[DFT-PBEsol] anatase TiO2 co-doped with 1 Y and 1 Sb on Ti sites per 16 formula units, lowest in energy of the arrangements tried, cell shape and volume relaxed, space group C2, parent anatase cell axes with a ≤ b (remark: the same calculation in r2SCAN+rVV10 missed its lab check; the cell is polar, so this may be a frozen ferroelectric's response): soft phonon frequency for polarization along a = 235 cm⁻¹, soft-mode wavenumber along b = 235 cm⁻¹, frequency of the soft mode polarized along c = 289 cm⁻¹, soft-mode fraction of the ionic dielectric tensor component ε_ion,aa = 0.17, soft-mode fraction of the ionic dielectric constant along b = 0.17, soft-mode fraction of the ionic dielectric tensor component ε_ion,cc = 0.13